With PET-MAD-S 1.6 (machine-learned potential), we obtain for Au₂AgNa₃F₆ (space group C2/m, No. 12) a cell volume per atom of 15.0 A^3/atom.
Calculations on CuSrGe (space group P6₃/mmc, No. 194) with BEEF-vdW yield a lowest optical phonon frequency at Γ (imaginary shown as negative) of 66.63 cm^-1.
With GFN1-xTB (tight binding), we obtain for PtTiS₂Se₂ (space group P3̄m1, No. 164) (P = 6 GPa) (remark: doubtful: it relaxed to a cell whose proportions differ from the given one's by over 8%) a density of states within about 0.2 eV of the Fermi energy of 1.135 states/eV per atom.
Calculations on Sc4Se3SCl4 (space group Fmm2) (+2% biaxial strain in the (001) plane) with r2SCAN+D3(BJ) yield a maximum distance from S to its first-shell neighbors of 2.646 angstrom and a perpendicular strain ε⊥ along the (001) normal of -1.054 %.
Calculations on AlRuGa (space group Pmmm) with SOGGA yield a lowest optical phonon frequency at Γ (imaginary shown as negative) of 149.1 cm^-1.
Calculations on BaSr₄S₅ (space group I4/mmm, No. 139) with WC yield an E_form of -2.34 eV/atom.
Calculations on Al₂In₃P₂Sb₃ (space group R3m, No. 160) (biaxially strained by -3% in the (0001) plane) with GAM yield a strain energy per atom of 18.75 meV atom⁻¹ and an average of the two in-plane principal stresses (tension taken as positive) of -3.408 GPa.
Calculations on SnSb₄Te₇ (space group P3̄m1, No. 164) with LDA yield a lowest optical phonon frequency at Γ (imaginary shown as negative) of 22.19 cm^-1.